compound; case; theory; remark; result
underdense amorphous InGaZnO₄ of density 5.53 g/cm³; "Ga atom (bonded to 4 O; 2.23 Å from the defect) at interstitial H (charge -1; as a hydroxyl; nearest metals Ga at 2.2 Å, Zn at 2.4 Å, In at 2.7 Å, Ga at 2.8 Å and Zn at 2.9 Å)"; r2SCAN meta-GGA; "such values missed their lab check; a learned potential made the glass; metals trap two of the electrons, and in HSE06 such forms are almost never as stable as charge +1; includes a lasting rearrangement of the glass; the sign means little, as η is near 1"; "quadrupole coupling C_Q of ⁷¹Ga -15.3 MHz; field-gradient asymmetry η 0.95"
a-Ga-Zn-O (cation ratio Ga:Zn = 1:2); "Ga atom (bonded to 4 O; 3.85 Å from the defect) at an O vacancy (charge 0; the missing O was bonded to 1 Ga and 2 Zn; nearest metals Ga at 1.5 Å, Zn at 1.6 Å, Zn at 2.0 Å, Ga at 3.1 Å and Zn at 3.6 Å)"; LAK on r2SCAN geometries; "such values missed their lab check; a learned potential made the glass"; quadrupole coupling C_Q of ⁷¹Ga 9.6 MHz